DFT results

unsupported (0001) nanosheet of 6 cation layers taken from the wurtzite polymorph of AlN (P6_3mc), adsorption of OH⁻ at the positive polar face and H⁺ at the opposite face, each at an areal density of 4 per 33 Å², 2×2 cell / PBEsol on r2SCAN+rVV10 geometries (remark: not checked against measurements; unsure, as the film's gap is nearly or fully closed in r2SCAN+rVV10; sensitive to the arrangement of H) / vacuum level at the polarization's positive face minus that at its negative face 2.09 eV
a free-standing (001) film of 6 cation layers cut from polar orthorhombic (Pca21) ZrO2, polar axis c, with 2 HF taken up on each face per 27 Å² cell, faces named by its polarization as cut / LDA on r2SCAN+rVV10 geometries (remark: not checked against measurements; the film left that phase as it relaxed, and what it became depends on the search; sensitive to the arrangement of H) / vacuum level at the polarization's positive face minus that at its negative face -0.01 eV
unsupported (101) nanosheet comprising 8 cationic layers of orthorhombic Pca21-HfO2, P ∥ c, 3 × (O → 2 F) per face, 36 Å² cell / PBEsol on r2SCAN+rVV10 geometries (remark: not checked against measurements; it may have no barrier to the lower form; only metastable) / vacuum level at the polarization's positive face minus that at its negative face -1.45 eV
unsupported (011) nanosheet comprising 6 cationic layers of orthorhombic Pca21-Hf0.5Zr0.5O2, polar axis along c, alternating Hf and Zr planes, clean surfaces / PBEsol on r2SCAN+rVV10 geometries (remark: not checked against measurements; it may have no barrier to the lower form; only metastable) / vacuum level at the polarization's positive face minus that at its negative face -0.62 eV
unsupported (0001) nanosheet of 6 cation layers taken from the wurtzite polymorph of GaN (P6_3mc), 2×2 supercell, 3 F⁻ adsorbed on the positive surface and as many H⁺ on the negative surface per 35 Å² cell / r2SCAN on r2SCAN+rVV10 geometries (remark: not checked against measurements; sensitive to the arrangement of H) / vacuum level at the polarization's positive face minus that at its negative face 3.39 eV